hexagonal Sc₅Si₃ in P6₃/mcm, no. 193, (101̄2) facet
functional: r2SCAN+rVV10
surface formation energy: 1.58 J m-2

orthorhombic ZrCuSi in Pnma, no. 62, (111) facet
functional: r²SCAN
surface formation energy: 2.13 J m-2

cubic ZnAl₃ in Pm3̄m, no. 221, (110) facet
functional: r²SCAN
surface formation energy: 0.96 J m-2

orthorhombic NbMoB in Cmcm, no. 63, (131) facet
functional: r²SCAN
surface formation energy: 3.21 J m-2

tetragonal Pr₂MgSi₂ in P4/mbm, no. 127, (211) facet
functional: r²SCAN
surface formation energy: 1.18 J m-2

La3Ga4 in R-3, (21-30) surface
functional: r²SCAN
surface formation energy: 0.88 J m-2

orthorhombic CaNiGe₂ in Cmcm, no. 63, (111) facet, treated as non-magnetic
functional: r²SCAN
surface formation energy: 1.03 J m-2

tetragonal Ta₄NiB in P4/nbm, no. 125, (211) facet, treated as non-magnetic
functional: r²SCAN
surface formation energy: 2.81 J m-2

cubic CuAl₂S₄ in Fd3̄m, no. 227, (110) facet
functional: r²SCAN
surface formation energy: 0.53 J m-2

triclinic Ti₇GeNb₈Sb₈O₄₈ in P1, no. 1, (101̄) facet
functional: r²SCAN
surface formation energy: 0.94 J m-2

Cu2BeSnSe4 in I-4, (102) surface
functional: r²SCAN
remark: may be polar
surface formation energy: 0.49 J m-2

BaBiO(BO3) in Pnma, (001) surface
functional: r²SCAN
surface formation energy: 0.41 J m-2

hexagonal YGaGe in P6₃/mmc, no. 194, (101̄3) facet
functional: r²SCAN
surface formation energy: 0.70 J m-2

orthorhombic NdAsTe in Pnma, no. 62, (111) facet
functional: r2SCAN+rVV10
surface formation energy: 0.89 J m-2

orthorhombic YScAl in Cmcm, no. 63, (131) facet
functional: r²SCAN
remark: perhaps lowered by a distortion
surface formation energy: 1.22 J m-2

orthorhombic AgGe₂Te₃ in Immm, no. 71, (105) facet
functional: r2SCAN+rVV10
surface formation energy: 0.44 J m-2

trigonal LiGeSbTe₃ in P3m1, no. 156, (101̄3) facet
functional: r²SCAN
surface formation energy: 0.23 J m-2

hexagonal Cu₁₀Sb₃ in P6₃/m, no. 176, (112̄0) facet
functional: r²SCAN
surface formation energy: 0.65 J m-2

W7Mo in R-3m, (01-15) surface
functional: r²SCAN
surface formation energy: 3.81 J m-2

orthorhombic Ce₂Ni₂Zn in Immm, no. 71, (112) facet
functional: r²SCAN
surface formation energy: 1.02 J m-2

orthorhombic rubidium tetrathiophosphate in Pnma, no. 62, (021) facet
functional: r2SCAN+rVV10
surface formation energy: 0.37 J m-2

orthorhombic LiBa₃Ru₂O₉ in Cmcm, no. 63, (010) facet
functional: r²SCAN
surface formation energy: 0.67 J m-2

orthorhombic ScAuAl₂ in Cmcm, no. 63, (041) facet
functional: r2SCAN+rVV10
surface formation energy: 1.62 J m-2

rutile SnO2 in P42/mnm, (201) surface
functional: r²SCAN
surface formation energy: 1.77 J m-2

tetragonal Ca₂Pd₅P₂ in P4/mmm, no. 123, (112) facet
functional: r²SCAN
surface formation energy: 1.14 J m-2

cubic CsK₂ in Fd3̄m, no. 227, (100) facet
functional: RPBE
surface formation energy: 0.08 J m-2

rhombohedral HgGa₄As₄Se in R3m, no. 160, (112̄0) facet
functional: r2SCAN+rVV10
surface formation energy: 0.69 J m-2

monoclinic FeCo₄Ni₈ in C2/m, no. 12, (010) facet
functional: r²SCAN
surface formation energy: 2.52 J m-2

GeSi15F64 in P-43m, (110) surface
functional: r²SCAN
surface formation energy: 0.05 J m-2

WCr2 in I4/mmm, (211) surface, no spin
functional: r²SCAN
surface formation energy: 3.77 J m-2

orthorhombic Zr₃CuS in Cmcm, no. 63, (011) facet
functional: r²SCAN
surface formation energy: 1.56 J m-2

ZnIn2GeN4 in I-42m, (102) surface
functional: r²SCAN
surface formation energy: 1.66 J m-2